{"formula": "Ni3La2", "sg": "No. 63", "xc": "r²SCAN", "mean Bader atomic volume of lanthanum [Å³]": 23.2, "mean Bader atomic volume of nickel [Å³]": 18.9}
{"formula": "HfAg2KCl8", "sg": "No. 2", "xc": "r²SCAN+rVV10", "mean Bader atomic volume of potassium [Å³]": 22.0, "mean Bader atomic volume of silver [Å³]": 20.9, "mean Bader atomic volume of hafnium [Å³]": 11.4, "mean Bader atomic volume of chlorine [Å³]": 29.0}
{"formula": "BaCrOsO6", "sg": "P312", "xc": "r²SCAN", "mean Bader atomic volume of barium [Å³]": 25.4, "mean Bader atomic volume of chromium [Å³]": 7.2, "mean Bader atomic volume of osmium [Å³]": 10.0, "mean Bader atomic volume of oxygen [Å³]": 14.6}
{"formula": "Fe3Rh2Pt", "sg": "P4/mmm", "xc": "r²SCAN", "mean Bader atomic volume of iron [Å³]": 10.1, "mean Bader atomic volume of rhodium [Å³]": 16.1, "mean Bader atomic volume of platinum [Å³]": 18.1}
{"formula": "Al6CuLa2Si4", "sg": "No. 166", "xc": "r²SCAN", "mean Bader atomic volume of lanthanum [Å³]": 23.2, "mean Bader atomic volume of copper [Å³]": 29.2, "mean Bader atomic volume of aluminum [Å³]": 9.0, "mean Bader atomic volume of silicon [Å³]": 33.5}
{"formula": "Bi2GaIn2", "sg": "No. 72", "xc": "r²SCAN+rVV10", "mean Bader atomic volume of indium [Å³]": 24.6, "mean Bader atomic volume of gallium [Å³]": 20.2, "mean Bader atomic volume of bismuth [Å³]": 31.1}
{"formula": "Ni4ZnSb", "sg": "C2/m", "xc": "r²SCAN", "mean Bader atomic volume of nickel [Å³]": 11.6, "mean Bader atomic volume of zinc [Å³]": 11.2, "mean Bader atomic volume of antimony [Å³]": 16.5}
{"formula": "LaCuW2O8", "sg": "P-1", "xc": "r²SCAN", "mean Bader atomic volume of lanthanum [Å³]": 18.1, "mean Bader atomic volume of copper [Å³]": 14.1, "mean Bader atomic volume of tungsten [Å³]": 9.3, "mean Bader atomic volume of oxygen [Å³]": 14.1}